Computed values

In₄Ga₃PAs₆ (R3m) by DFT (PBE) -> energy of formation -0.3 eV/atom
NiPb₃P₄ (I4̄2m) by MACE-MPA-0 (machine-learned potential) -> energy of formation 0.1 eV/atom
TiMo₃N₂ (Imm2) by PET-MAD-S 1.6 (machine-learned potential) -> energy of formation -0.7 eV/atom
Zr₂AlP (Pmn2₁) by DFT (PBEsol) -> energy of formation -1.0 eV/atom
Sb₄Se₃SI₄ (Pm) by r2SCAN+rVV10 (remark: doubtful: it includes the strain energy of another functional's geometry) -> energy of formation -0.5 eV/atom
Sr₄AlGa₃Si₄H₄ (P3m1) by DFT-LDA (remark: doubtful: it includes the strain energy of another functional's geometry) -> energy of formation -0.6 eV/atom
Sn₃SiGeC₃ (P3m1), 2D form, 1 layer by revPBE (remark: doubtful: it includes the strain energy of another functional's geometry) -> energy of formation 0.5 eV/atom
SrCaTi₂O₆ (I4̄2m) by DFT (r2SCAN) -> energy of formation -3.4 eV/atom